formula & method & remark & log10 of the desorption rate constant in s⁻¹ (200 °C) & log10 of the desorption rate constant in s⁻¹ (300 °C) & log10 of the desorption rate constant in s⁻¹ (400 °C) \\
\hline
Al(N(CH₃)₂)3 adsorbed on Al/Ni-terminated NiAl(110) & detailed balance with unit sticking on rev-vdW-DF2 & this method missed its lab check on binding energies & -7.2 & -2.6 & 0.6 \\
CO adsorbed on the W(110) surface & detailed balance with unit sticking on r²SCAN+rVV10//rev-vdW-DF2 & the same calculation in rev-vdW-DF2 missed its lab check on binding energies & -8.1 & -3.9 & -1.0 \\
Al(CH₃)Cl₂ on Al/Ir-terminated IrAl(110) & detailed balance with unit sticking on RPBE//rev-vdW-DF2 & the same calculation in rev-vdW-DF2 missed its lab check on binding energies & 8.2 & 9.7 & 10.8 \\
Si-terminated hexagonal MoSi₂(101̄1) with adsorbed PF₃ & detailed balance with unit sticking on r²SCAN+rVV10//rev-vdW-DF2 & the same calculation in rev-vdW-DF2 missed its lab check on binding energies & 3.3 & 5.7 & 7.3 \\
F* on Si-terminated NbSi₂(101̄2) (* = surface-bound atom) & detailed balance with unit sticking on RPBE//rev-vdW-DF2 & the same calculation in rev-vdW-DF2 missed its lab check on binding energies & -34.1 & -25.6 & -19.6 \\
C₂H₄* on Si-terminated CoSi₂(111) & detailed balance with unit sticking on rev-vdW-DF2 & this method missed its lab check on binding energies & 9.4 & 10.7 & 11.6 \\
CH₃OH on a ScSi(010) surface terminated by both Sc and Si atoms (indexed with c < a < b) & detailed balance with unit sticking on r²SCAN+rVV10//rev-vdW-DF2 & the same calculation in rev-vdW-DF2 missed its lab check on binding energies; the program warned about an electronic state & 5.7 & 7.4 & 8.5 \\
Al(N(CH₃)₂)2Cl adsorbed on the Al-terminated γ-TiAl(110) surface & detailed balance with unit sticking on RPBE//rev-vdW-DF2 & the same calculation in rev-vdW-DF2 missed its lab check on binding energies & 5.8 & 8.2 & 9.9 \\